Calculated properties

## C2N2O6S2 in #15, at a pressure of 1.5 GPa
rVV10 results
lowest optical phonon at the zone centre (negative if imaginary): 60.85 cm⁻¹

## Mg2Ta2O7 in #12
SevenNet-0 (machine-learned potential) results
lowest optical phonon at the zone centre (negative if imaginary): 46.00 cm⁻¹

## C4H12F4O2S2Sn2 in #2, at a pressure of 4.5 GPa
rVV10 results
lowest optical phonon at the zone centre (negative if imaginary): 66.31 cm⁻¹

## Mg5Pd4Ni in #123
MACE-MPA-0 (machine-learned potential) results
remark: doubtful: it relaxed to a cell whose proportions differ from the given one's by over 8%
lowest optical phonon at the zone centre (negative if imaginary): 58.61 cm⁻¹

## Lu6O3N2 in #12
SevenNet-l3i5 (machine-learned potential) results
lowest optical phonon at the zone centre (negative if imaginary): 85.49 cm⁻¹

## La2Pt2Pd4B in #139
PET-MAD-S 1.6 (machine-learned potential) results
lowest optical phonon at the zone centre (negative if imaginary): 57.31 cm⁻¹

## Ti3HfCN3 in #123
DFT (PBEsol) results
lowest optical phonon at the zone centre (negative if imaginary): 201.3 cm⁻¹

## K3Rb3H4Cl2 in #5
PET-MAD-S 1.6 (machine-learned potential) results
lowest optical phonon at the zone centre (negative if imaginary): 50.61 cm⁻¹